Simulation summary

Within r²SCAN, an extra C atom in amorphous W4N (in one cell, at the highest saddle of the easiest endless path, with nearby atoms W 1.94, W 1.96, W 2.22, W 2.28, W 2.30 Å away) (remark: a learned potential made the glass) is found to have an imaginary frequency of C with host atoms frozen, lowest of three modes of 115 cm⁻¹, a middle of the three C normal-mode frequencies in a rigid host of 531 cm⁻¹ and an ω_max of the three C vibrational modes in the frozen-host approximation of 990 cm⁻¹.